Simulation summary

r²SCAN predicts that an O atom (bonded to 1 Ga and 2 Zn; 3.55 Å from the defect) at interstitial H (charge -1; as a hydroxyl; nearest metals Zn at 2.4 Å, In at 2.5 Å, In at 2.5 Å, In at 2.6 Å and Ga at 2.9 Å) in reduced-density amorphous InGaZnO4 (ρ = 5.53 g cm⁻³) (remark: not checked against measurements; a learned potential made the glass; it may ionize in a larger cell; metals trap two of the electrons, and in HSE06 such forms are almost never as stable as charge +1; without the cell's charged background, about 0.2 eV higher per unit of positive charge; with the core hole its sign may differ) has an initial-state O 1s binding-energy shift (relative to its element's mean in the defect-free film) of -0.16 eV and an initial-state O 1s binding-energy shift (relative to the same atom without the defect) of 0.05 eV.